DFT results

1. a-Ga-Zn-O (cation ratio Ga:Zn = 2:1), Ga atom (neighbours O at 1.89, 1.95, 1.95 and 2.03 Å; H at 1.62 Å; nearest metal Ga at 2.76 Å; 1.62 Å from the defect) at an O vacancy holding two H (charge 0; as two H on metals; the missing O was bonded to 2 Ga and 2 Zn; nearest metals Ga at 2.2 Å, Ga at 2.4 Å, Zn at 2.5 Å, Zn at 2.6 Å and Ga at 3.6 Å): LAK on r2SCAN geometries (remark: such values missed their lab check; a learned potential made the glass; the sign means little, as η is near 1) ⁷¹Ga quadrupole coupling C_Q (eQV_zz/h) -21.4 MHz, EFG asymmetry parameter η 0.95
2. amorphous Ga-Zn oxide (Ga:Zn = 5:1), Ga atom (bonded to 5 O; to 4 O without the defect; 2.45 Å from the defect) at interstitial H (charge +1; as a hydroxyl; nearest metals Ga at 2.4 Å, Ga at 2.4 Å, Ga at 2.5 Å, Ga at 2.9 Å and Zn at 3.1 Å): HSE06 on r2SCAN geometries (remark: such values missed their lab check; a learned potential made the glass) ⁷¹Ga quadrupole coupling C_Q (eQV_zz/h) 19.5 MHz
3. a-Ga-Zn-O (cation ratio Ga:Zn = 1:1), Ga atom (bonded to 5 O at 1.83 to 2.08 Å), defect-free, quenched sample 8: LAK on r2SCAN geometries (remark: such values missed their lab check; a learned potential made the glass) ⁷¹Ga quadrupole coupling C_Q (eQV_zz/h) -21.5 MHz
4. a-InGaZnO (In:Ga:Zn = 1:4:1), Ga atom (with a share of the trapped electrons; neighbours O at 1.88, 1.94 and 1.96 Å; nearest metal Ga at 2.59 Å; 1.41 Å from the defect) at an O vacancy (charge 0; the missing O was bonded to 3 Ga and 1 Zn; nearest metals Ga at 1.4 Å, Ga at 1.8 Å, Ga at 2.4 Å, Zn at 2.5 Å and Ga at 3.7 Å): r2SCAN meta-GGA (remark: such values missed their lab check; a learned potential made the glass) ⁷¹Ga quadrupole coupling C_Q (eQV_zz/h) 23.9 MHz, EFG asymmetry parameter η 0.68
5. a-In-Ga-O (cation ratio In:Ga = 1:5), Ga atom (bonded to 5 O; 2.95 Å from the defect) at interstitial H (charge -1; as a hydroxyl; nearest metals Ga at 2.5 Å, In at 2.7 Å, Ga at 2.7 Å, Ga at 2.9 Å and Ga at 2.9 Å): HSE06 on r2SCAN geometries (remark: such values missed their lab check; a learned potential made the glass; metals trap two of the electrons, and in HSE06 such forms are almost never as stable as charge +1) ⁷¹Ga quadrupole coupling C_Q (eQV_zz/h) -10.0 MHz
6. a-In-Ga-O (cation ratio In:Ga = 1:2), Ga atom (bonded to 4 O; 2.40 Å from the defect) at interstitial H (charge -1; as a hydroxyl; nearest metals Ga at 2.4 Å, Ga at 2.4 Å, Ga at 2.5 Å, Ga at 2.7 Å and In at 2.9 Å): LAK on r2SCAN geometries (remark: such values missed their lab check; a learned potential made the glass; metals trap two of the electrons, and in HSE06 such forms are almost never as stable as charge +1; includes a lasting rearrangement of the glass; the sign means little, as η is near 1) ⁷¹Ga quadrupole coupling C_Q (eQV_zz/h) -13.3 MHz
7. amorphous Ga$_{2}$O$_{3}$, Ga atom (bonded to 5 O; 3.63 Å from the defect) at interstitial H (charge +1; as a hydroxyl; nearest metals Ga at 2.3 Å, Ga at 2.4 Å, Ga at 2.7 Å, Ga at 2.7 Å and Ga at 3.0 Å): r2SCAN meta-GGA (remark: such values missed their lab check; a learned potential made the glass) ⁷¹Ga quadrupole coupling C_Q (eQV_zz/h) -12.5 MHz, EFG asymmetry parameter η 0.27
8. a-InGaZnO (In:Ga:Zn = 2:3:1), Ga atom (bonded to 5 O; 2.85 Å from the defect) at interstitial H (charge -1; as a hydroxyl; nearest metals Ga at 2.5 Å, In at 2.7 Å, Ga at 2.9 Å, In at 2.9 Å and Ga at 3.1 Å): HSE06 on r2SCAN geometries (remark: such values missed their lab check; a learned potential made the glass; metals trap two of the electrons, and in HSE06 such forms are almost never as stable as charge +1) ⁷¹Ga quadrupole coupling C_Q (eQV_zz/h) -27.1 MHz
9. a-InGaZnO (In:Ga:Zn = 1:2:1), Ga atom (bonded to 4 O at 1.83 to 1.88 Å), defect-free, quenched sample 5: r2SCAN with semicore states (remark: such values missed their lab check; a learned potential made the glass) ⁷¹Ga quadrupole coupling C_Q (eQV_zz/h) 18.7 MHz
10. amorphous In-Ga-Zn oxide (In:Ga:Zn = 3:2:1), Ga atom (bonded to 5 O; 3.13 Å from the defect) at interstitial H (charge -1; as H on metal; nearest metals In at 1.8 Å, In at 1.9 Å, Ga at 2.9 Å, Ga at 3.0 Å and Ga at 3.1 Å): HSE06 on r2SCAN geometries (remark: such values missed their lab check; a learned potential made the glass; usually not the lowest form at this charge; includes a lasting rearrangement of the glass) ⁷¹Ga quadrupole coupling C_Q (eQV_zz/h) -8.8 MHz